{"formula": "Al2N3Y", "sg": "Cmc21, No. 36", "case": "-2% uniaxial strain parallel to [010]", "xc": "PBEsol", "longest distance from Y to its first shell of neighbours [Å]": 2.400, "mean transverse strain [%]": 0.700}